DFT results

Calculations on MoPdSe4 (P21/c) with BEEF-vdW (remark: doubtful: the cell and its end members may not have kept one structure) yield a ΔE_mix vs. Pbca PdSe2 and Pbca MoSe2 of -37.69 meV atom⁻¹.
Calculations on rhombohedral Mo3 Pd1 Se8 (R-3) with PBEsol yield a ΔE_mix vs. Pbca PdSe2 and Pbca MoSe2 of -61.55 meV atom⁻¹, a Poisson's ratio (Voigt–Reuss–Hill average) of 0.297, a polycrystalline longitudinal elastic wave velocity vl of 5.112 km s⁻¹, a transverse acoustic velocity vT in polycrystalline form of 2.748 km s⁻¹ and a Debye temperature from elastic constants of 341.1 K.